crystal & symmetry & functional & remark & result \\
\hline
SrRhGeSi2 & I4mm, No. 107 & r2SCAN & - & elastic modulus c11 139 GPa; elastic modulus c12 75.6 GPa; elastic modulus c13 73.6 GPa; elastic modulus c33 168 GPa; elastic modulus c44 49.3 GPa; elastic modulus c66 49.0 GPa \\
NbNi6Ga & P4/mmm, No. 123 & r2SCAN & - & electron occupation of the 4p subshell per gallium atom 2.6; occupied Ga 4p band center relative to the Fermi level -4.42 eV \\
Na4Ga3Ge3O12(BH4) & P-43n & r2SCAN & - & EFG tensor eigenvalue Vzz for H 1.72 ×10²¹ V/m²; EFG asymmetry parameter η at the H site 0.00; modulus of the hydrogen nuclear quadrupole coupling e²Qq/h 0.119 MHz; highest ν_NQR(H) 0.089 MHz; EFG tensor eigenvalue Vzz for B 0.00 ×10²¹ V/m²; EFG tensor eigenvalue Vzz for O 9.97 ×10²¹ V/m² \\
Y5Co2Rh & I4/mcm & r2SCAN & - & fractional change in magnetic moment per fractional change in volume 2.49; bulk modulus 69.3 GPa \\
Nd3Co3Ga & Cmcm, No. 63 & r2SCAN & 4f moments left out & fractional change in magnetic moment per fractional change in volume 1.52; bulk modulus 67.7 GPa \\
Ba5In2Bi5 & C2/m, No. 12 & r²SCAN+rVV10 & - & elastic modulus c11 62.8 GPa; elastic modulus c12 20.3 GPa; elastic modulus c13 17.0 GPa; elastic modulus c22 48.4 GPa; elastic modulus c23 24.8 GPa; elastic modulus c33 40.7 GPa \\
Ti5RhGa2 & I4/mmm, No. 139 & r2SCAN & - & K0 138 GPa \\
Sr4Ag2N & I4/mmm, No. 139 & r2SCAN & - & elastic modulus c11 65.9 GPa; elastic modulus c12 13.2 GPa; elastic modulus c13 21.4 GPa; elastic modulus c33 54.2 GPa; elastic modulus c44 10.5 GPa; elastic modulus c66 18.5 GPa \\
V12Rh3Pt & Pmmm & r2SCAN & - & elastic modulus c44 94.3 GPa; elastic modulus c55 94.5 GPa; elastic modulus c66 94.4 GPa \\
NaClF2 & R-3m, No. 166 & r2SCAN & - & modulus of the chlorine nuclear quadrupole coupling e²Qq/h 154 MHz; highest ν_NQR(Cl) 77.1 MHz; EFG tensor eigenvalue Vzz for F 20.3 ×10²¹ V/m²; EFG asymmetry parameter η at the F site 0.00 \\
VWFe & P4/nmm, No. 129 & r²SCAN + SOC & - & anisotropy constant K -5.26 MJ/m³; magnetic anisotropy energy (MAE) -0.68 meV per magnetic atom; magnetic polarization J (spin only) 0.46 T \\
La3AuO & Pnma, No. 62 & r²SCAN+rVV10 & - & electron occupation of the 2p subshell per oxygen atom 4.8; occupied O 2p band center relative to the Fermi level -5.16 eV \\